According to ωB97X-D3(BJ), the Hf(CH<sub>3</sub>)Cl<sub>3</sub>···Al(CH<sub>3</sub>)<sub>2</sub>Cl product complex formed by gas-phase ligand exchange between HfCl<sub>4</sub> and Al(CH<sub>3</sub>)<sub>3</sub> (singlet) has a S − ΣS(free reactants) at 298 K, 1 bar of -152.4 J/(mol K), a r_Cl–Al (extra reactant–reactant bond) of 2.30 angstrom, a Mayer bond order of the additional Cl–Al bond between the two reactants of 0.61 and a sum of Hirshfeld charges on the atoms of the first reactant of 0.04 e.

According to ωB97X-D3(BJ), the reactant complex of the gas-phase abstraction AlCl3 + CH3 → AlCl2 + CH3Cl (doublet) has a S − ΣS(free reactants) at 298 K, 1 bar of -124.7 J/(mol K), a r_Al–C (extra reactant–reactant bond) of 2.35 angstrom, a Mayer bond order of the additional Al–C bond between the two reactants of 0.47, a sum of Hirshfeld charges on the atoms of the first reactant of -0.20 e and an integrated spin density on the atoms of reactant 1 of 0.23.

According to ωB97X-D3(BJ), the product complex of the gas-phase reaction Si(OCH3)3(CH2CH2CH3) + B(OH)(OSiH3)2 → Si(OCH3)2(CH2CH2CH3)(OB(OSiH3)2) + CH3OH (singlet; second reactant: a molecular model of boron's hydroxyl; surface modeled: silica) has a S − ΣS(free reactants) at 298 K, 1 bar of -173.4 J/(mol K), a r_O–B (extra reactant–reactant bond) of 2.65 angstrom, a Mayer bond order of the additional O–B bond between the two reactants of 0.12 and a sum of Hirshfeld charges on the atoms of the first reactant of 0.13 e.

At the ωB97X-D3(BJ) level, the Ga(CH<sub>3</sub>)<sub>2</sub>I···SiH<sub>2</sub>ICH<sub>3</sub> product complex formed by gas-phase ligand exchange between Ga(CH<sub>3</sub>)<sub>3</sub> and SiH<sub>2</sub>I<sub>2</sub> (singlet) shows a S − ΣS(free reactants) at 298 K, 1 bar of -163.0 J/(mol K), a r_Ga–I (extra reactant–reactant bond) of 2.89 angstrom, a Mayer bond order of the additional Ga–I bond between the two reactants of 0.30 and a sum of Hirshfeld charges on the atoms of the first reactant of 0.00 e.

At the ωB97X-D3(BJ) level, the pre-reaction complex of the gas-phase ligand exchange WOF<sub>4</sub> + SiH<sub>2</sub>Cl<sub>2</sub> → WOClF<sub>3</sub> + SiH<sub>2</sub>ClF (singlet) shows a S − ΣS(free reactants) at 298 K, 1 bar of -146.7 J/(mol K) and a sum of Hirshfeld charges on the atoms of the first reactant of -0.12 e.